First-principles data

The (11-20) surface of PdNi2 in P-3m1 (3.9 Å film) was studied in PET-OMat-S (machine-learned potential), where its surface energy equals 1.87 J/m2.

Within LDA, the wurtzite indium antimonide(11-20) surface (6.9 Å thick film) (remark: doubtful: it includes the strain energy of another functional's geometry) is found to have a surface energy of 0.48 J/m2.

the tetragonal germanium dioxide(001) surface (5.8 Å thick film) was studied in MACE-MPA-0+D3(BJ) (machine-learned potential), where its surface energy equals 1.33 J/m2.

the hexagonal NbTa2N3(10-10) surface in #190 (13.6 Å thick film) was studied in r²SCAN (remark: doubtful: it includes the strain energy of another functional's geometry), where its surface energy equals 3.27 J/m2.

the cubic PbAg(110) surface in #221 (12.9 Å thick film) was studied in WC (remark: doubtful: it includes the strain energy of another functional's geometry), where its surface energy equals 0.55 J/m2.

Within GGA-PBE, the hexagonal AgSrAs(11-20) surface in #194 (8.9 Å thick film) (remark: doubtful: it includes the strain energy of another functional's geometry) is found to have a surface energy of 0.77 J/m2.

Within PET-MAD-S 1.6+D3(BJ) (machine-learned potential), the (11-20) surface of Al2CS in P3m1 (6.9 Å film) is found to have a surface energy of 1.41 J/m2.

In the lab, TiO2 (rutile, P42/mnm) shows a mean surface energy of 2.2 J/m² (calorimetry). The (001) surface of rutile TiO2 in P42/mnm (11.7 Å film) was studied in MACE-MPA-0 (machine-learned potential), where its surface energy equals 1.02 J/m2.

the monoclinic AgPS3(110) surface in #12 (5.7 Å thick film) was studied in SevenNet-0 (machine-learned potential), where its surface energy equals 0.01 J/m2.

the orthorhombic NiPdGe2(100) surface in #31 (8.8 Å thick film) was studied in GGA-PBE (remark: doubtful: it includes the strain energy of another functional's geometry), where its surface energy equals 1.24 J/m2.

The (10-10) surface of wurtzite CuCl in P63mc (13.2 Å film) was studied in r²SCAN (remark: doubtful: the cells may differ in a second way, such as a distortion that only some of them made, so their differences needn't come from the stated change), where its surface energy equals -0.04 J/m2.

the rhombohedral ordered In0.5Ga0.25Al0.25Sb(11-20) surface in #160 (6.8 Å thick film) was studied in MACE-MPA-0 (machine-learned potential), where its surface energy equals 0.41 J/m2.

Within WC, the chalcopyrite copper gallium telluride(110) surface (6.4 Å thick film) (remark: doubtful: it includes the strain energy of another functional's geometry) is found to have a surface energy of 0.40 J/m2.

the trigonal Zr3Nb2HfC3N3(10-10) surface in #157 (4.8 Å thick film) was studied in r²SCAN (remark: doubtful: it includes the strain energy of another functional's geometry), where its surface energy equals 2.93 J/m2.

Within GGA-PBEsol, the tetragonal CuBiSeO(100) surface in #129 (9.7 Å thick film) is found to have a surface energy of 0.58 J/m2.

the rhombohedral TaZrC2(11-20) surface in #166 (9.6 Å thick film) was studied in LDA (remark: doubtful: it includes the strain energy of another functional's geometry), where its surface energy equals 3.87 J/m2.

Within r²SCAN+rVV10, the (10-10) surface of wurtzite GaN in P63mc (11.0 Å film) (remark: doubtful: it includes the strain energy of another functional's geometry) is found to have a surface energy of 2.09 J/m2.

the orthorhombic BiZn(001) surface in #61 (12.3 Å thick film) was studied in PET-OMat-S (machine-learned potential), where its surface energy equals 0.12 J/m2.

Within GGA-PBE, the (110) surface of MnFeNi in I4mm (3.5 Å film) (remark: not the ground state) is found to have a surface energy of 2.10 J/m2.

the orthorhombic CrTi2Si6(001) surface in #21 (12.9 Å thick film) was studied in GGA-PBE (remark: doubtful), where its surface energy equals 1.82 J/m2.

As measured, SiC (phase not stated) has a mean surface energy of 2.8 J/m² (ceramic). Within optB86b-vdW, the (100) surface of SiC in Ama2 (8.6 Å film) (remark: doubtful: it includes the strain energy of another functional's geometry) is found to have a surface energy of 0.43 J/m2.

Within EAM (force field), the rhombohedral AgCo(10-10) surface in #166 (6.3 Å thick film) is found to have a surface energy of 1.20 J/m2.

the monoclinic AlCuAg2(010) surface in #8 (4.4 Å thick film) was studied in GGA-PBEsol, where its surface energy equals 1.45 J/m2.

Within GGA-PBEsol, the monoclinic Al5Ni(001) surface in #10 (6.5 Å thick film) is found to have a surface energy of 1.02 J/m2.